Calculated properties

- CaLaCrTiO6 (Pc): r2SCAN+U (remark: without scattering by spins) κL along a at 600 K (BTE, r2SCAN+U) 2.81 W/(m K), lattice thermal conductivity along the b axis at 600 K (BTE, r2SCAN+U) 2.77 W/(m K), lattice thermal conductivity along the c axis at 600 K (BTE, r2SCAN+U) 2.80 W/(m K), r2SCAN+U Boltzmann-transport lattice thermal conductivity κl along the highest-κ direction at 600 K 2.83 W/(m K), κl,avg (600 K, isotopically pure, BTE, r²SCAN+U) 2.78 W/(m K)